K2AlTlI6 (R3), on the lattice of K2ScTlI6 by PBEsol -> frequency of the lowest Γ-point optical mode (negative values denote imaginary frequencies) 26.77 cm-1, one-third of the trace of the high-frequency dielectric tensor 4.300, polarization-averaged long-wavelength refractive index 2.074
As2OSeS (P1) by HSE06 -> enthalpy of formation -0.45 eV atom⁻¹
Ga2AsSb (P3m1), +2.4% uniaxial strain along [11-20], other dimensions held by LDA -> E_strain 4.843 meV per atom, axial stress under uniaxial loading (tensile positive) 2.572 GPa
Pb₃MgS₂Se₂ (R3̄m) by PBEsol -> B0 60 GPa
Nb₂Co (I4/mcm) by PBEsol (remark: without LO-TO splitting) -> highest Γ-point phonon frequency 322 cm-1
Cu₄SnGeS₆ (Cm), +3% (100) biaxial strain by N12 -> frequency of the lowest Γ-point optical mode (negative values denote imaginary frequencies) 55.60 cm-1
Lu₂CS (P6₃/mmc) by PET-MAD-S 1.6 (machine-learned potential) -> frequency of the lowest Γ-point optical mode (negative values denote imaginary frequencies) 58.68 cm-1
CuAlI4 (I-4) by LDA -> hole eff. mass (directional harmonic avg.) 0.706 mₑ
FeNi₂Se₄ (C2/m) by HSE06 (remark: doubtful) -> total magnetic moment per atom 0.26 Bohr magnetons per atom
Ga₅N₃O₃ (Pmm2) by r2SCAN+D3(BJ) -> εs 9.0
ordered Ta₀.₅Nb₀.₅Ru (Imma) by r²SCAN -> average bond length from Nb to its 14 closest atoms 2.926 Å
In3Al2P4Sb (R3m) by PBEsol (remark: without LO-TO splitting) -> highest Γ-point phonon frequency 433 cm-1
TiAg₃Te₄ (P4̄3m) by MACE-MPA-0 (machine-learned potential) -> B0 10 GPa
IrCuAl2 (P-6m2) by MACE-MPA-0 (machine-learned potential) -> atomic volume 14.0 Å3/atom
TiIrAs (P6̄2m) by HSE06 (remark: without LO-TO splitting) -> highest Γ-point phonon frequency 290 cm-1
Ca₂Rh₃ (Immm) by PET-OMat-S (machine-learned potential) -> frequency of the lowest Γ-point optical mode (negative values denote imaginary frequencies) 77.27 cm-1
TiNi₅Al₄ (P4/mmm) by HISS+SOC -> DOS within ~0.2 eV of EF 0.354 states/eV per atom
Ag₆Zn (C2/m) by HSE06 -> atomic volume 17.3 Å3/atom
VW (Cmme), keeping the TaW lattice by PBEsol -> DOS within ~0.2 eV of EF 1.092 states/eV per atom, average electron speed at the Fermi level 3.662 10⁵ m/s
Mg₃VO₄ (P2/c), biaxially strained by -3.6% in the (100) plane, cell otherwise fixed by PET-OMat-S (machine-learned potential) -> frequency of the lowest Γ-point optical mode (negative values denote imaginary frequencies) 247.9 cm-1
CaAgSb (P63mc) by PBE0 -> calculated band-gap energy 1.23 eV
ordered MgS₀.₂Se₀.₈ (I4/mmm), +0.75% (001) biaxial strain by CAM-B3LYP (remark: doubtful: the k-mesh, or the interpolation on it, may be too coarse) -> calculated band-gap energy 6.11 eV
PtPd₂Al (Fmmm) by r²SCAN -> enthalpy of formation -0.68 eV atom⁻¹
ScHfTi4 (P-6) by PBEsol -> DOS within ~0.4 eV of EF 1.113 states/eV per atom, G_VRH 50.19 GPa, Young's modulus (Voigt–Reuss–Hill average) 129.5 GPa, highest Gamma-point phonon wavenumber of the calculated cell 261.7 cm-1, Poisson's ratio νH in the Hill approximation 0.290, polycrystalline longitudinal sound velocity 5.225 km/s
NiCuAl2 (Fm-3m) by PBEsol (remark: without LO-TO splitting) -> highest Γ-point phonon frequency 318 cm-1
ordered InP₀.₅As₀.₅ (P2₁/m) by GFN1-xTB (tight binding) -> frequency of the lowest Γ-point optical mode (negative values denote imaginary frequencies) 22.68 cm-1
NbWS₃Te (P3m1) by LDA -> DOS within ~0.2 eV of EF 0.475 states/eV per atom
ZnSiN2 (P3m1) by HSE06 -> calculated band-gap energy 2.08 eV
Ba2Mg (I4/mmm), on the lattice of Ba2Al by PBEsol+D3+SOC -> DOS within ~0.2 eV of EF 1.369 states/eV per atom, average electron speed at the Fermi level 3.118 10⁵ m/s
Ti₄Fe (I4/m), +1.6% (001) biaxial strain by BEEF-vdW -> DOS within ~0.2 eV of EF 1.341 states/eV per atom, E_strain 4.655 meV per atom, mean in-plane stress σ∥ (positive = tensile) 3.625 GPa
InCuSnS3 (P21/m) by r²SCAN (remark: without LO-TO splitting) -> highest Γ-point phonon frequency 286 cm-1
Ge₄S₇O (Cm) by r2SCAN+rVV10 -> enthalpy of formation -0.45 eV atom⁻¹